Computed values

Q: What does r2SCAN + spin-orbit coupling give for LiHfSbS4 (Imma)?
A: The r2SCAN+SOC band gap is 0.84 eV.

Q: What does r2SCAN + spin-orbit coupling give for RbCaCdCl5 (C2/c)?
A: The r2SCAN+SOC band gap is 4.71 eV.

Q: What does r2SCAN + spin-orbit coupling give for Cs2PtC2 (P-3m1)?
A: The r2SCAN+SOC band gap is 0.98 eV.

Q: What does r2SCAN + spin-orbit coupling give for Rb2BaCeS4 (Imma)?
A: The r2SCAN+SOC band gap is 0.93 eV.